TiNbN2 (#123), (001) plane strained biaxially by -2.4%, remaining dimensions unchanged / PBEsol / average nearest-neighbour interatomic distance 2.103 Å / shortest N–X distance (X in the first shell) 2.103 Å / distance from N to its farthest first-shell neighbor 2.142 Å
ZrFe6Ge6 (#191), under +3% shear between [1-100] and [11-20] / PBE / average nearest-neighbour interatomic distance 2.521 Å / shortest Ge–X distance (X in the first shell) 2.481 Å / distance from Ge to its farthest first-shell neighbor 2.771 Å
InGa2Al2N5 (Cm), +2.4% uniaxial strain along [001], other dimensions held / PBEsol / average nearest-neighbour interatomic distance 1.941 Å / shortest In–X distance (X in the first shell) 2.133 Å / distance from In to its farthest first-shell neighbor 2.158 Å
Ge2PbC3, ultrathin sheet, +2.4% equibiaxial in-plane strain / PBEsol / average nearest-neighbour interatomic distance 1.964 Å / z_max − z_min of the atomic positions 7.526 Å / shortest C–X distance (X in the first shell) 1.810 Å / distance from C to its farthest first-shell neighbor 2.000 Å
ordered In0.6Ga0.4Sb (#8), uniaxially strained by +2.4% along [100], zero transverse strain / r2SCAN / average nearest-neighbour interatomic distance 2.749 Å / shortest Ga–X distance (X in the first shell) 2.681 Å / distance from Ga to its farthest first-shell neighbor 2.727 Å
La2YAl3O9 (#65), (001) plane strained biaxially by +1.6%, remaining dimensions unchanged / PBE / average nearest-neighbour interatomic distance 2.062 Å / shortest Al–X distance (X in the first shell) 1.892 Å / distance from Al to its farthest first-shell neighbor 1.942 Å
Zr2NCl (#187), at the lattice parameters of Ti2NCl / PBE / average nearest-neighbour interatomic distance 2.297 Å / average nearest-neighbor distance at the 3-coordinate Zr site 2.225 Å
ZrTaN2 (P-6m2), -2.25% uniaxial strain along [11-20], other dimensions held / PBE / average nearest-neighbour interatomic distance 2.211 Å / shortest Zr–X distance (X in the first shell) 2.277 Å / distance from Zr to its farthest first-shell neighbor 2.289 Å